Computed values

VGeO4 (I-4), neutral oxygen vacancy, 30 atoms per supercell | r²SCAN | computed widest gap near the Fermi level: 1.907 eV | computed gap between filled and empty levels: 0.000 eV
In5GaAs2Sb4 (Pm), neutral indium vacancy (site 2 of 5), 24 atoms per supercell | r²SCAN | density of states within about 0.4 eV of the Fermi level: 0.405 states/eV per atom
tolovkite (IrSbS) (P213) | TASK | hole mass (harmonic mean over directions): 0.451 m_e
LiAlH4 (I41/a), (001) surface, 7.8 Å film | HSEsol | computed band gap: 5.3 eV
M-type LuTaO4 (C2/c) | SevenNet-l3i5 (machine-learned potential) | energy of formation: -3.3 eV per atom
Sr2Pd4Zn3In (P-4m2), neutral strontium vacancy, 30-atom supercell, referenced to the pure elements | HSE06 (remark: doubtful: it includes the strain energy of another functional's geometry) | defect formation energy: 3.1 eV
KHS (R3m), (11-20) surface, 7.4 Å film | HSE06 | computed band gap: 4.0 eV
TaPt5, (110) film, about 14 Å thick ({311} on the underlying cubic axes), with Ni for the outermost Pt | HISS | computed band gap: 0.0 eV
InAlS3, 2D form | PBEsol | electron affinity: 4.6 eV
Ti4CoZn3 (P4/mmm), neutral cobalt on the zinc site (next to 8 Ti and 6 Zn), 32 atoms per supercell | r²SCAN | mean outward shift of the defect site's first shell of neighbours: -0.036 Å | largest shift of a host atom: 0.083 Å
CsPbBiCl6 (P312), neutral Cs interstitial, 27-atom cell | r²SCAN | largest shift of a host atom: 0.607 Å
SrAu10Zn2 (P-1), neutral Au vacancy (site 3 of 6), 26-atom cell, from the pure elements | r²SCAN | defect formation energy: 0.7 eV